{"formula": "Cu3Ag2Ga8", "sg": "P2/m", "xc": "DFT-r2SCAN", "Cu–Ga nearest-neighbor distance [Å]": 2.48, "Ag–Ga nearest-neighbor distance [Å]": 2.60}
{"formula": "BaAgP3O9", "sg": "P212121", "xc": "r2SCAN shifted to the HSE06 gap", "direct absorption edge (α = 1 μm⁻¹) [eV]": 6.40, "calculated onset energy in excess of the band gap Eg [eV]": 1.28, "direct absorption edge (α = 10 μm⁻¹) [eV]": 8.01, "589 nm absorption coefficient due to k-conserving transitions [per μm]": 0.00, "photovoltaic efficiency limit of a 0.5 μm film from direct optical transitions [%]": 0.0}
{"formula": "Li2RaSiS4", "sg": "I-42m", "xc": "DFT-r2SCAN", "formation enthalpy [eV atom⁻¹]": -1.55}
{"formula": "Ag2PO3F", "sg": "C2/c", "xc": "r2SCAN shifted to the HSE06 gap", "calculated onset energy in excess of the band gap Eg [eV]": 0.80, "direct absorption edge (α = 10 μm⁻¹) [eV]": 5.63, "589 nm absorption coefficient due to k-conserving transitions [per μm]": 0.00, "photovoltaic efficiency limit of a 0.5 μm film from direct optical transitions [%]": 2.3}